Crystal, Space group, Case, Functional, Remark, Result
Pt2In3, P-3m1, "(10-10) surface, 7.9 Å film", DFT (PBEsol), -, electronic density of states near the Fermi level (within about 0.2 eV) 0.333 states/eV per atom
Nb-Mo-Al compound Nb5Mo4Al, "P4/mmm, no. 123", "(110) surface plane, 9.1 Å thin film", MACE-MPA-0 (machine-learned potential), -, specific surface energy 2.3 J/m^2
Sn2Pb4S3Se3, "Pmm2, no. 25", "neutral Pb monovacancy (site 2 of 4), 24-atom supercell, elemental reference states", r2SCAN+rVV10+SOC, doubtful: it includes the strain energy of another functional's geometry, ΔEf 1.6 eV
Y-Sc-Rh-Pd compound YScRhPd, "Imm2, no. 44", -, BEEF-vdW, -, electronic density of states near the Fermi level (within about 0.4 eV) 0.617 states/eV per atom; mixing enthalpy with respect to Fm-3m Sc2RhPd and Fm-3m Y2RhPd 30.48 meV per atom
Be-Nb compound Be12Nb, "I4/mmm, no. 139", -, DFT-LDA, -, electronic density of states near the Fermi level (within about 0.4 eV) 0.198 states/eV per atom
NbNi2Al, P4/mmm, "Au substituting for Ni, 12.5% Au", HSEsol, -, electronic density of states near the Fermi level (within about 0.4 eV) 0.492 states/eV per atom
radium oxide (110) surface, "Fm-3m, no. 225", 22.1 Å thin film, SCAN+rVV10, -, calculated Eg (direct) 1.812 eV
Na2ThAs2, P-3m1, "(10-11) surface, 6.9 Å film", DFT (PBEsol), -, calculated energy gap 0.4 eV